DFT results

alpha-BaZn2As2 (space group Pnma), (101) surface, ending in As over Zn, from the bulk band edges by HSE06 hybrid DFT -> electron affinity 3.52 eV
tetragonal Ag2GaAlTe4 (space group I-4), vacancy on the Ga sublattice (V(Ga)) by r2SCAN+rVV10 with HSE06 band edges (remark: further charges may be stable) -> unpaired electrons (charge 0) 1, unpaired electrons (charge -1) 0.00, unpaired electrons (charge -2) 1, unpaired electrons (charge -3) 0.00